Computed values

* ClRe₃S₄ (P-1), 2D sheet, 1L nanosheet: PBE+D3(BJ) avg. NN distance rNN 2.376 Å, vertical height h between the lowest and highest atoms 7.905 Å, a 6.329 Å, b lattice parameter 6.365 Å
* NiSi2 (Fm-3m), (111) surface, 12.4 Å film: GGA-PBEsol avg. NN distance rNN 2.317 Å, slab thickness between the outermost nuclei 10.68 Å, shortest interatomic contact 2.299 Å
* Co-Pt compound CoPt, film with its surfaces parallel to the (110) planes, thickness ≈ 11 Å, Pd substituted for the outermost Pt: GGA-PBEsol avg. NN distance rNN 2.540 Å, vertical height h between the lowest and highest atoms 9.433 Å, distance from a substituted site to the nearest host atom in the film 2.585 Å
* CsLiO₄Te(100) (I-4), t_film = 9.1 Å: GGA-PBE avg. NN distance rNN 2.020 Å, slab thickness between the outermost nuclei 8.603 Å, shortest interatomic contact 1.827 Å
* Ir-Co-Ag compound IrCo₂Ag (Pmmm), (110) surface, t_film = 8.5 Å: GGA-PBEsol avg. NN distance rNN 2.494 Å, slab thickness between the outermost nuclei 6.848 Å, shortest interatomic contact 2.369 Å
* MgPb (C2/m), (100) surface, 16.4 Å film: GGA-PBEsol avg. NN distance rNN 3.124 Å, slab thickness between the outermost nuclei 13.55 Å, shortest interatomic contact 3.100 Å
* BiGeSbTe₄ (P2₁/m), 2D sheet, 1L nanosheet: rev-vdW-DF2 avg. NN distance rNN 2.976 Å, vertical height h between the lowest and highest atoms 11.01 Å, a 4.299 Å, b lattice parameter 7.458 Å
* hafnium zirconium niobium nitride HfZrNbN₃ (Imm2), (010) surface, t_film = 4.5 Å: GGA-PBE avg. NN distance rNN 2.208 Å, slab thickness between the outermost nuclei 2.662 Å, shortest interatomic contact 2.127 Å
* aluminum antimonide AlSb, film with its surfaces parallel to the (110) planes, thickness ≈ 9 Å, N substituted for the outermost Sb: GGA-PBEsol avg. NN distance rNN 2.156 Å, vertical height h between the lowest and highest atoms 4.677 Å, distance from a substituted site to the nearest host atom in the film 1.843 Å
* Al, (0001) film, about 7 Å thick, with In for the outermost Al: GGA-PBEsol avg. NN distance rNN 2.824 Å, vertical height h between the lowest and highest atoms 5.677 Å, distance from a substituted site to the nearest host atom in the film 3.273 Å
* niobium nitride NbN (I4₁md), (110) surface, t_film = 7.1 Å: GGA-PBEsol avg. NN distance rNN 2.125 Å, slab thickness between the outermost nuclei 5.994 Å, shortest interatomic contact 2.086 Å
* zinc-blende HgSe(110) (F-43m), t_film = 17.4 Å: r²SCAN avg. NN distance rNN 2.611 Å, slab thickness between the outermost nuclei 15.71 Å, shortest interatomic contact 2.604 Å
* ordered CuGa₀.₅In₀.₅O₂(11-20) (P-3m1), t_film = 4.7 Å: GGA-PBEsol avg. NN distance rNN 1.863 Å, slab thickness between the outermost nuclei 3.296 Å, shortest interatomic contact 1.798 Å
* fcc Ni(110), t_film = 8.7 Å: GGA-PBE avg. NN distance rNN 2.420 Å, slab thickness between the outermost nuclei 7.276 Å, shortest interatomic contact 2.403 Å
* wurtzite InN(10-10) (P6₃mc), t_film = 12.4 Å: GGA-PBE avg. NN distance rNN 2.129 Å, slab thickness between the outermost nuclei 10.34 Å, shortest interatomic contact 2.057 Å
* In2Ga3As4Sb (Cm), (010) surface, 6.3 Å film: GGA-PBEsol avg. NN distance rNN 2.510 Å, slab thickness between the outermost nuclei 4.853 Å, shortest interatomic contact 2.431 Å